First-principles data

Crystal	Space group	Case	Theory	Remark	Result
bare Si(100), with buckled dimers (p(2×2))	-	reaction GaMe3 → GaMe2* + Me* (dissociative adsorption), 1.18 nm² cell	r2SCAN+rVV10	its k-points omit Γ, so the gap may be too wide	computed thin-slab E$_{g}$ including surface states prior to reaction 0.44 eV; computed gap between the highest occupied and lowest unoccupied levels of the thin slab bearing the adsorbed products (surface states included) 0.66 eV
Si vacancy on Si-terminated W5Si3-type W5Si3(110)	-	ideal cut	RPBE	the same calculation in r2SCAN missed its lab check on pure metals' adatoms; uses lower magnetic states in which it wasn't relaxed; another, rearranged cut of this plane is lower	E$_{m}$ (∥ [001]) 0.93 eV; Q$_{∥}$ (E$_{f}$ + E$_{m}$) for diffusion parallel to [001], stoichiometric crystal at 300 °C 1.15 eV
ZnGaInO$_{4}$	#10	Va$_\text{O}$-Al$_\text{Ga}$ pair, with its cations ordered, on the O site with 1 Ga + 3 In neighbours at a mean 2.15 Å, net spin 1 μB at charge +1 and 0 μB at charge 0, in a metastable form at charge 0	r2SCAN	one charge is never the lowest (negative U); the pair isn't bound at some charges; one charge would lose its carrier to a band; this method missed its lab check	(1+/0) level relative to the valence band maximum 1.88 eV; (1+/0) level's depth below the conduction band minimum -0.09 eV
Al$_{2}$Au	#225	Au–vacancy pair on the Al sublattice	r2SCAN	this method missed its lab check on diffusion in compounds	E$_{mig}$ 0.93 eV; activation enthalpy of diffusion, ΔH$_{f}$ + ΔH$_{m}$, at stoichiometry and 300 °C 3.85 eV
amorphous SiO2 on rutile SnO2(101)	-	Sn atom (bonded to 6 O at 1.98 to 2.12 Å; 1.3 Å into the rutile SnO2 from the interface) in a stack	PBEsol ΔSCF on HSE06 geometries	atoms' shifts narrowly missed their lab check; one small model of the interface	core-level Sn 3d binding-energy shift (relative to the mean line inside the rutile SnO2) 0.34 eV; initial-state part of the Sn 3d shift (relative to the mean line inside the rutile SnO2) 0.19 eV; final-state (screening) part of the Sn 3d shift (relative to the mean line inside the rutile SnO2) 0.15 eV
the aqueous oxidation of the Ge-Si bond of Ge(OSiH3)(SiH3)2-SiH3 (a cluster model of SiGe under its native oxide) by H2O2	-	3 further explicit waters, etchant at 1 mol/L, multistep oxidation	r2SCAN-D4/SMD//B3LYP-D4	this method missed its lab check; ωB97M-V's barriers for Ge and SiGe are far above those from measured etch rates	activation free energy at 25 °C (largest rise from the reactants or any earlier minimum) 81.7 kJ/mol; log10 of the per-bond transition state theory rate in s⁻¹ at 25 °C in 1 M etchant -1.5
Ge	Fd-3m	slip by 1/2[1-10] on (111), in the shuffle set, with 10×10²⁰ free electrons per cm³	r2SCAN	-	slip vector magnitude 4.014 Å
tetragonal polymorph of HfO$_{2}$ (P42/nmc) with cerium replacing 12.5% of the host cations	-	stress-free, one quasi-random Hf28Ce4O64 cell	PBEsol	the same calculation in r2SCAN+rVV10 missed its lab check; the tetragonal cell is distorted, and is tetragonal only on average	energy relative to the polar orthorhombic Pca2_1 phase 35.0 meV per formula unit
YF3(010)	-	reaction YCl2* + F* → Y vacancy + YFCl2(g) at a top Y atom (originally bonded to 8 F), 1.66 nm² cell	r2SCAN+rVV10	not checked against measurements	E$_{des}$ of the etch product 6.38 eV
the gas-phase dissociation WCl3(NH2)⁻ → WCl2(NH2) + Cl⁻	-	-	ωB97M-V//ωB97X-D3(BJ)	not checked against measurements	E$_{diss}$ at 0 K 2.19 eV
monoclinic (P21/c) HfO2 with Sc on 6.25% of the cation sites and compensating vacancies on 1.56% of the O sites	-	clamped to the polar phase's (001) plane at 0% biaxial strain, in its own lowest orientation, one quasi-random Hf30Sc2O63 cell	r2SCAN	not checked against measurements	smallest pseudocubic lattice constant 5.030 Å; middle pseudocubic lattice parameter 5.240 Å; longest pseudocubic axis 5.279 Å
AlRu	#221	Ag solute, rich limits set by the pure elements or spontaneous vacancies, ignoring other compounds	r2SCAN	this method missed its lab check; this route is in doubt	activation energy for Ru-vacancy-mediated diffusion at equilibrium under Ru-rich conditions, referenced to the most stable site 3.90 eV; equilibrium activation energy Q for diffusion via Al vacancies in the Ru-rich limit, measured from its lowest-energy site 6.88 eV; equilibrium activation energy Q for diffusion via Ru vacancies in the Al-rich limit, measured from its lowest-energy site 2.48 eV; activation energy for Al-vacancy-mediated diffusion at equilibrium under Al-rich conditions, referenced to the most stable site 11.14 eV
amorphous SiO$_{2}$ with 4.1 OH/nm²	-	TiI4 adsorbed, 1.45 nm² cell, gas at 10 Pa	transition-state theory on optB88-vdW//r2SCAN+rVV10	not checked against measurements; one patch of a glass that a learned potential made; the slab has a lower form	log10 θ$_{eq}$ of the intact molecule at 250 °C, neglecting reactions -7.1
β-Si3N4	P63/m	Si on N's site next to a vacancy of N, on the N site with 3 Si neighbours at a mean 1.74 Å and the N site with 3 Si neighbours at a mean 1.74 Å, net spin 0 μB at charge 0 and 1 μB at charge -1, in a metastable form at charge 0	HSE06	one charge is never the lowest (negative U); such values missed their lab check	emission linewidth at 0 K for electron capture by the 0 charge state 0.50 eV; PL FWHM (0 K, hole capture, initial charge -1) 0.48 eV
pristine Ru(0001)	-	band of the symmetric N-C stretch of CH3 bonded to N (mixed with the rock of CH3 bonded to N; 4 modes per cell) at the reacting site after the step Hf(NMe2)4 → Hf(NMe2)3* + NMe2*, 1.0 nm² cell	r2SCAN+rVV10	not checked against measurements; the product may have lower forms	integrated IR absorption intensity per cell, polarised along the surface normal 47 km/mol
two-atom system of uncharged Li and Ru in free space	-	lowest electronic state found, relative to the separate atoms	scalar-relativistic Hartree-Fock	not checked against measurements	interatomic potential energy U(r) at r = 0.35 Å 807.7 eV; interatomic potential energy U(r) at r = 0.4 Å 569.7 eV; interatomic potential energy U(r) at r = 0.45 Å 409.4 eV; interatomic potential energy U(r) at r = 0.5 Å 300.3 eV; interatomic potential energy U(r) at r = 0.6 Å 171.3 eV; interatomic potential energy U(r) at r = 0.7 Å 103.6 eV
short-circuited TaN(111)/Al$_{0.67}$Sc$_{0.33}$N(0001)/TaN(111) capacitor with a wurtzite film and N-terminated electrodes	-	8 cation planes thick, ordered alloy with zigzag chains of the rarer cation, rock-salt TaN strained to fit the film, abrupt single-domain model	TASK on r2SCAN+rVV10 geometries	the same calculation in r2SCAN+rVV10 missed its lab check; the electrode is strained by up to 5.4%; an electrode reconstructed; includes any change in the interface's bonding	change in electron Schottky barrier height on polarization reversal (P away from minus toward the electrode) -0.01 eV
reaction MoCp(CO)2(NO)(g) + 4 HCOOH(g) → Mo(s) + 11 CO(g) + 13/2 H2(g) + 1/2 N2(g)	-	-	ωB97M(2) with measured sublimation enthalpies	the same calculation in ωB97M-V missed its lab check	ΔH$_{r}$ at 298 K 5.82 eV
interstitial O at the coincidence interface of Si-terminated CoSi2(111) with Ru(0001)	-	one solute atom per 0.86 nm², matched at 7:13 surface cells, rotated by 5.2°, Ru strained by 2% and 2%	r2SCAN	not checked against measurements; an idealized interface, with no sites tried inside the Ru; the conductor would break within itself first	free-surface segregation energy from an interstitial site in bulk CoSi2 (negative if bound) (solute on the Ru fracture surface) -2.18 eV
amorphous In-Zn mixed oxide with a molar In-to-Zn ratio of 1:3	-	O atom (bonded to 1 In and 3 Zn; 3.33 Å from the defect) at interstitial H (charge -1; as a hydroxyl; nearest metals Zn at 2.2 Å, Zn at 2.4 Å, Zn at 2.4 Å, Zn at 2.4 Å and Zn at 2.4 Å)	r2SCAN	not checked against measurements; a learned potential made the glass; it may ionize in a larger cell; metals trap two of the electrons, and in HSE06 such forms are almost never as stable as charge +1; without the cell's charged background, about 0.2 eV higher per unit of positive charge; with the core hole its sign may differ	O 1s BE shift (initial state only) vs. mean O BE of the defect-free film -0.27 eV; initial-state chemical shift of the O 1s XPS binding energy from the same atom's defect-free value -0.53 eV
gas-phase dissociation IrCp(NMe3)⁺ (rearranged) → Ir(NMe3) + Cp⁺	-	-	ωB97M-V//ωB97X-D3(BJ)	not checked against measurements	E$_{diss}$ at 0 K 6.49 eV
net deposition reaction W(C$_{6}$H$_{6}$)$_{2}$ (g) + 2⁄3 Si$_{3}$H$_{8}$ (g) -> WSi$_{2}$ (s) + 2 C$_{6}$H$_{6}$ (g) + 8⁄3 H$_{2}$ (g)	-	-	rev-vdW-DF2	this method missed its lab check, putting depositions too far uphill	reaction energy (electronic) -3.98 eV; reaction free energy at 200 °C with each gas at 1 bar -5.65 eV; reaction free energy at 300 °C with each gas at 1 bar -5.98 eV; reaction free energy at 400 °C with each gas at 1 bar -6.31 eV
CoSi$_{2}$	#225	Va$_\text{Si}$ defect	RPBE + dilute-defect thermodynamics	not checked against measurements	low-T effective defect formation energy, E$_{f}$^eff, for the on-stoichiometry crystal 1.97 eV
gas-phase dissociative ionization e⁻ + Cu(dmap) → Cu + dmap⁺ (rearranged) + 2 e⁻	-	dmap: 1-dimethylamino-2-propoxo	B2GP-PLYP-D3(BJ)//ωB97X-D3(BJ)	not checked against measurements	thermochemical onset at 0 K 7.91 eV
hcp Ru(0001) / 3 atomic planes of Ta-terminated rock-salt TaN(111) / CsCl-type RuAl(110) junction	-	listed from the bottom up, matched at 21:16:11 surface cells, strained by up to 2.7%, each crystal's close-packed rows turned from the last one's by 11° then 11°	PBEsol	the same calculation in r2SCAN missed its lab check; an idealized interface	Dupré work of adhesion W$_{A}$ between TaN and the Ru beneath it 5.88 J m⁻²; W$_{a}$, TaN/overlying RuAl interface 5.21 J m⁻²
planar-constrained hexagonal h-GaN with 8.33% of the cations replaced by Gd	-	clamped to the wurtzite phase's (0001) plane at -1% biaxial strain, one quasi-random Ga44Gd4N48 cell	PBEsol	not checked against measurements	a-axis lattice constant 3.207 Å; c 5.347 Å
amorphous phase of Si$_{4}$O$_{5}$N$_{2}$	-	reaction Si-N + HF → Si-F + H-N of one molecule with one Si-N bond, at one 1.73 Å bond picked as typical, with the attacked Si bonded to 2 O and 2 N, and the leaving N to 3 Si at angles of 131° and 131° to the bond	transition-state theory on r2SCAN+rVV10	not checked against measurements; a learned potential made the glass; may be several orders of magnitude too high; the highest of 2 saddles; rough, as the saddle's unstable mode wasn't resolved; the attacked bond doesn't fully break; a higher saddle may lie on the way; no tunnelling or back reaction	decadic logarithm of the rate coefficient in s⁻¹ for a molecule in the site neighbouring the bond at 25 °C -9.9; decadic logarithm of the rate in s⁻¹, normalised per bond, with the dissolved molecules in equilibrium with 1 bar of gas at 25 °C -9.9
amorphous Ga-Zn mixed oxide with a molar Ga-to-Zn ratio of 1:2	-	O atom (neighbours Zn at 1.93 Å (which has 3 O), Zn at 2.04 Å (4 O), Zn at 2.07 Å (4 O), Zn at 2.11 Å (4 O); 2.14 Å from the defect) at an O vacancy (charge +1; the missing O was bonded to 4 Zn; nearest metals Zn at 1.8 Å, Zn at 2.2 Å, Zn at 2.2 Å, Zn at 2.5 Å and Zn at 3.3 Å)	HSE06 on r2SCAN geometries	a learned potential made the glass; it may ionize in a larger cell; this form is never the stable one in HSE06	atomic s spin population ρ$_{s}$ in the PAW sphere 0.011 electrons; p-projected spin density integrated over the atomic PAW sphere 0.044 electrons
amorphous In-Ga oxide (In:Ga = 2:1)	-	In atom (neighbours O at 2.14, 2.14, 2.18, 2.23, 2.30 and 2.55 Å; nearest metal Ga at 3.12 Å), defect-free, quenched sample 1	r2SCAN ΔSCF	not checked against measurements; a learned potential made the glass	In 3d core-level shift (CLS) from the mean In binding energy in the pristine film -0.08 eV
monoclinic (P21/c) Hf0.5Zr0.5O2 with Tm on 18.8% of the cation sites and compensating vacancies on 4.69% of the O sites	-	stress-free, one quasi-random Hf13Zr13Tm6O61 cell	r2SCAN+rVV10	-	effective CN of O 3.4; mean bond length of oxygen atoms 2.141 Å
two-atom system of uncharged He and La in free space	-	lowest electronic state found, classical scattering by the repulsive part of the potential, by centre-of-mass energy	scalar-relativistic r2SCAN	not checked against measurements	momentum-transfer cross section at 100 eV 1.96 Å²; momentum-transfer cross section at 300 eV 0.988 Å²; momentum-transfer cross section at 1000 eV 0.393 Å²; momentum-transfer cross section at 3000 eV 0.148 Å²
monoclinic HfO$_{2}$	-	Mo$_\text{i}$ defect, charge +1, spin 1/2, about C1 symmetry, nucleus: Hf with 7 O at 2.10 to 2.26 Å, 2.85 Å from the atom with the most spin	r2SCAN on HSE06 geometries	hardly checked against measurements for such a metal; the isotropic part lacks core polarization	A$_{iso}$(¹⁷⁷Hf) -5.34 MHz; ¹⁷⁷Hf anisotropic hyperfine parameter b (A∥ = a + 2b) 0.22 MHz